Computed values

r2SCAN+rVV10 gives SrSb3Se6 (P2_1/m, no. 11) a number of 5s electrons per antimony atom in filled states of 1.9, an EF-referenced center of mass of the occupied Sb 5s partial DOS of -8.59 eV, a number of 5p electrons per antimony atom in filled states of 2.5, a number of 4p electrons per selenium atom in filled states of 4.6 and an EF-referenced center of mass of the occupied Se 4p partial DOS of -2.48 eV.
r2SCAN+rVV10 predicts that C18H24CdN10O6 (P-1, no. 2) has a number of 4d electrons per cadmium atom in filled states of 10, an occupied Cd 4d band center relative to the valence band maximum of -6.42 eV, a number of 2p electrons per carbon atom in filled states of 2.8, an occupied C 2p band center relative to the valence band maximum of -5.03 eV, a number of 2p electrons per oxygen atom in filled states of 4.5 and an occupied O 2p band center relative to the valence band maximum of -3.33 eV.
r2SCAN+rVV10 gives Bi2GaLiK2 (Ibam, no. 72) a number of 3p electrons per potassium atom in filled states of 6.0, an occupied K 3p band center relative to the valence band maximum of -14.99 eV, a number of 4s electrons per gallium atom in filled states of 1.2, an occupied Ga 4s band center relative to the valence band maximum of -6.19 eV, a number of 4p electrons per gallium atom in filled states of 2.0 and a number of 6s electrons per bismuth atom in filled states of 1.7.
r²SCAN gives trinickel aluminide (Pmmn, no. 59) a number of 3d electrons per nickel atom in filled states of 8.9, an EF-referenced center of mass of the occupied Ni 3d partial DOS of -1.93 eV, a number of 3p electrons per aluminum atom in filled states of 2.5 and an EF-referenced center of mass of the occupied Al 3p partial DOS of -4.04 eV.
r²SCAN gives AuPt2Ti2 (P4/mbm, no. 127) a number of 3d electrons per titanium atom in filled states of 2.9, an EF-referenced center of mass of the occupied Ti 3d partial DOS of -2.58 eV, a number of 5d electrons per platinum atom in filled states of 8.9, an EF-referenced center of mass of the occupied Pt 5d partial DOS of -4.38 eV, a number of 5d electrons per gold atom in filled states of 9.7 and an EF-referenced center of mass of the occupied Au 5d partial DOS of -4.59 eV.
r²SCAN gives Ga2Pd6Ni (Fmmm, no. 69) a number of 4p electrons per gallium atom in filled states of 2.1 and an EF-referenced center of mass of the occupied Ga 4p partial DOS of -4.21 eV.
r²SCAN predicts that Pd8AlSe2 (C2/m) has a number of 4d electrons per palladium atom in filled states of 9.3, an EF-referenced center of mass of the occupied Pd 4d partial DOS of -2.77 eV, a number of 3p electrons per aluminum atom in filled states of 2.0, an EF-referenced center of mass of the occupied Al 3p partial DOS of -3.68 eV, a number of 4p electrons per selenium atom in filled states of 4.2 and an EF-referenced center of mass of the occupied Se 4p partial DOS of -5.47 eV.
r²SCAN predicts that CdNd2Ge2 (P4/mbm, no. 127) has a number of 5d electrons per neodymium atom in filled states of 2.3, an EF-referenced center of mass of the occupied Nd 5d partial DOS of -2.05 eV, a number of 4d electrons per cadmium atom in filled states of 9.9, an EF-referenced center of mass of the occupied Cd 4d partial DOS of -9.02 eV, a number of 4s electrons per germanium atom in filled states of 1.4 and an EF-referenced center of mass of the occupied Ge 4s partial DOS of -8.56 eV.
r²SCAN gives Ga6Cu6Sc (Immm, no. 71) a number of 4p electrons per gallium atom in filled states of 2.5 and an EF-referenced center of mass of the occupied Ga 4p partial DOS of -3.96 eV.
r²SCAN predicts that Zn4GaAl7 (P-3m1) has a number of 3d electrons per zinc atom in filled states of 9.9, an EF-referenced center of mass of the occupied Zn 3d partial DOS of -7.95 eV, a number of 4s electrons per gallium atom in filled states of 1.1, an EF-referenced center of mass of the occupied Ga 4s partial DOS of -5.66 eV, a number of 4p electrons per gallium atom in filled states of 2.0 and an EF-referenced center of mass of the occupied Ga 4p partial DOS of -4.74 eV.
r2SCAN+rVV10 gives Ba3Ac2UAs6 (C2/m) a number of 5p electrons per barium atom in filled states of 6.0, an occupied Ba 5p band center relative to the valence band maximum of -12.80 eV, a number of 6d electrons per actinium atom in filled states of 1.9, a number of 5f electrons per actinium atom in filled states of 0.4, an occupied Ac 5f band center relative to the valence band maximum of -2.22 eV and a number of 6d electrons per uranium atom in filled states of 2.9.
r²SCAN gives AgTeSe2 (I4mm, no. 107) a number of 4d electrons per silver atom in filled states of 9.8, an EF-referenced center of mass of the occupied Ag 4d partial DOS of -4.05 eV, a number of 5s electrons per tellurium atom in filled states of 1.9, an EF-referenced center of mass of the occupied Te 5s partial DOS of -11.94 eV, a number of 5p electrons per tellurium atom in filled states of 3.7 and an EF-referenced center of mass of the occupied Te 5p partial DOS of -4.04 eV.
r²SCAN gives Rb2BiWO8P (Ibca, no. 73) a number of 5d electrons per tungsten atom in filled states of 3.2, an occupied W 5d band center relative to the valence band maximum of -3.67 eV, a number of 3p electrons per phosphorus atom in filled states of 1.0, an occupied P 3p band center relative to the valence band maximum of -4.68 eV, a number of 2p electrons per oxygen atom in filled states of 5.0 and an occupied O 2p band center relative to the valence band maximum of -2.30 eV.
r²SCAN predicts that SrNi2P2 (P4/nmm) has a number of 3d electrons per nickel atom in filled states of 8.9, an EF-referenced center of mass of the occupied Ni 3d partial DOS of -2.22 eV, a number of 3p electrons per phosphorus atom in filled states of 4.0 and an EF-referenced center of mass of the occupied P 3p partial DOS of -4.03 eV.
r2SCAN+U predicts that Ta2CuSr3O9 (C2/m, no. 12) has a number of 3d electrons per copper atom in filled states of 9.1, an occupied Cu 3d band center relative to the valence band maximum of -3.15 eV, a number of 5d electrons per tantalum atom in filled states of 2.4, an occupied Ta 5d band center relative to the valence band maximum of -3.98 eV, a number of 2p electrons per oxygen atom in filled states of 5.1 and an occupied O 2p band center relative to the valence band maximum of -2.50 eV.
r²SCAN gives ZrHfSb (I4/mmm, no. 139) a number of 5p electrons per antimony atom in filled states of 3.6 and an EF-referenced center of mass of the occupied Sb 5p partial DOS of -3.97 eV.